crystal	case	theory	remark	result
Hf₀.₅Zr₀.₅O₂ in the polar orthorhombic Pca2_1 phase	film orientation (101), biaxial strain -2%, one Hf₁₆Zr₁₆O₆₄ SQS, switching path: uniform, via Pbcm, oxygen through the cation planes	r²SCAN+rVV10	-	cell volume per cation at the saddle point 32.18 Å^3; theoretical E_gap (at the transition state) 4.68 eV
antipolar orthorhombic (Pbca) ZrO2 with La on 6.25% of the cation sites and compensating vacancies on 1.56% of the O sites	clamped to the polar phase's (001) plane at -1% biaxial strain, in its own lowest orientation, one quasi-random Zr30La2O63 cell	r²SCAN+rVV10	not checked against measurements	energy relative to the polar orthorhombic Pca2_1 film -11.4 meV per formula unit